Simulation summary

## Ba3GeAs4 in Pnma, orthorhombic
r2SCAN+rVV10 results
atomic volume: 30 Å^3/atom